[SevenNet-l3i5 (machine-learned potential)] rhombohedral SrMgPdAg (space group No. 160), (11-20) face, thickness t = 4.6 Å: surface energy per unit area = 0.56 J m-2
[DFT-PBEsol] monoclinic Ca3Ni2Sn4 (space group No. 12), (010) face, thickness t = 4.6 Å: electron work function = 3.68 eV
[r2SCAN+D3(BJ)] monoclinic CuAsF5 (space group No. 15), substitutional O impurity at the F site (OF) (next to 1 As), site fraction 1/20 (remark: not the ground state): net spin magnetic moment per cell = 5 μ_B, maximum local spin moment = 1.054 μ_B
[HSE12+SOC] AuCuIn4 (space group P4/mmm): density of states within about 0.4 eV of the Fermi energy = 0.299 states/eV per atom
[PET-OMAD-S (machine-learned potential)] hexagonal ZrPdAg (space group No. 194): lowest Γ-point phonon frequency excluding acoustic modes (imaginary reported as negative) = -32.89 cm^-1
[r2SCAN+SOC] triclinic Cs2ThH2S4 (space group No. 2): hole eff. mass (directional harmonic avg.) = 1.153 mₑ
[PET-OMat-S (machine-learned potential)] monoclinic Ba2BiSbO6 (space group No. 12), substitutional Zn impurity at the Bi site (ZnBi), site fraction 1/4: substitution energy E_sub = 0.44 eV
[r2SCAN+SOC] monoclinic HfTaS2Se2 (space group No. 12), substitutional P impurity at the S site (PS), site fraction 1/12 (remark: doubtful: it includes the strain energy of another functional's geometry): substitution energy E_sub = 1.40 eV
[PBEsol+D3(BJ)] MgSb2F8 (space group C2/m) (remark: doubtful): hole eff. mass (directional harmonic avg.) = 3.106 mₑ
[r2SCAN+rVV10] rhombohedral PtAuAg2 (space group No. 166): density of states within about 0.2 eV of the Fermi energy = 0.329 states/eV per atom, ⟨vF⟩ = 10.06 10⁵ m/s
[optB88-vdW] monoclinic In3AsSb2 (space group No. 12), (010) face, thickness t = 8.9 Å (remark: doubtful: it includes the strain energy of another functional's geometry): surface energy per unit area = 0.44 J m-2
[DFT-PBEsol] tetragonal Pd4Te (space group No. 114), (101) face, thickness t = 7.9 Å: surface energy per unit area = 1.21 J m-2
[r2SCAN+SOC] rhombohedral Sr4CaAl9 (space group No. 166): density of states within about 0.4 eV of the Fermi energy = 0.409 states/eV per atom
[hybrid DFT (HSE06)] tetragonal CaZr2Pd9 (space group No. 123), substitutional Ta impurity at the Zr site (TaZr), site fraction 1/4: substitution energy E_sub = 1.39 eV
[DFT-PBEsol] orthorhombic B8N3P4As (space group No. 25), neutral antisite B on the As sublattice (BAs), 64-atom cell, chemical potentials of the pure elements: formation energy E_f = -0.07 eV
[DFT-PBEsol] SrSc2In3 (space group P4/mmm), (101) surface, 10.4 Å film: density of states within about 0.2 eV of the Fermi energy = 0.787 states/eV per atom
[DFT (r2SCAN)] tetragonal Ta4Rh (space group No. 87), (110) face, thickness t = 15.1 Å: density of states within about 0.2 eV of the Fermi energy = 0.966 states/eV per atom
[PBEsol0] monoclinic In2Ga2AsSb3 (space group No. 6), substitutional P impurity at the Sb site (PSb) (site 3 of 3), site fraction 1/12: calculated widest DOS gap near the Fermi level EF = 0.519 eV, calculated electronic gap between occupied and empty levels = 0.519 eV
[DFT-PBEsol] trigonal Co2AlSi2 (space group No. 164), substitutional As impurity at the Co site (AsCo), dopant: As, 8.33%: density of states within about 0.4 eV of the Fermi energy = 0.295 states/eV per atom
[hybrid DFT (HSE06)] ZnAl2O4 spinel (space group Fd-3m), Se substituting for Zn, 1 in 4: cell parameter a = 8.180 angstrom, mean dopant-site bond length (CN = 4) = 2.144 angstrom, relative change in mean atomic volume = 3.732 %
[DFT-PBEsol] Na4TcO5 (space group I4), neutral O vacancy (5-fold site), 30-atom cell, from the pure elements: formation energy E_f = 3.54 eV
[HISS] tetragonal CaAl2Se4 (space group No. 97): calculated bandgap energy = 4.23 eV
[MS1] hexagonal ScRh6As4 (space group No. 187), neutral As vacancy (VAs) (9-fold site), calculated in a cell of 33 atoms (remark: doubtful: the average over energy may be far from the value at the Fermi level itself, and can even change the other way): density of states within about 0.4 eV of the Fermi energy = 0.498 states/eV per atom
[hybrid DFT (HSE06)] orthorhombic Cu6Zn5Al (space group No. 65), (010) face, thickness t = 6.3 Å: calculated bandgap energy = 0.00 eV
[DFT (LDA)] monoclinic Hf2SSe3 (space group No. 11), nanosheet, 1 ML (remark: doubtful): me* = 0.36 mₑ
[WC] tetragonal Ca3La5 (space group No. 123), neutral Ca vacancy (VCa) (next to 12 Ca), calculated in a cell of 32 atoms: density of states within about 0.4 eV of the Fermi energy = 1.540 states/eV per atom
[WC] Nb2Ru (space group I4/mmm), neutral N interstitial, 27-atom cell: density of states within about 0.4 eV of the Fermi energy = 0.846 states/eV per atom
[DFT (r2SCAN)] orthorhombic Fe3InSnPb (space group No. 38): magnetic moment per atom = 1.19 Bohr magnetons per atom
[MACE-MPA-0 (machine-learned potential)] monoclinic Pt5PdCu6 (space group No. 10), (001) face, thickness t = 6.5 Å: surface energy per unit area = 1.34 J m-2
[DFT-PBEsol] orthorhombic PtPd8Sn2 (space group No. 71), (001) face, thickness t = 17.8 Å: electron work function = 4.89 eV
[rev-vdW-DF2] trigonal HfZr3Sb2As2 (space group No. 156), neutral Zr vacancy (VZr) (site 3 of 3), calculated in a cell of 32 atoms: density of states within about 0.4 eV of the Fermi energy = 0.448 states/eV per atom
[DFT (r2SCAN)] orthorhombic AlInN2 (space group No. 65): calculated bandgap energy = 1.84 eV; vs expt.: Al0.5In0.5N (alloy, wurtzite, P63mc): optical gap = 2.56 eV (film, sputtered on sapphire, degenerate n-type 10^20-10^21 cm-3, Burstein-Moss shifted)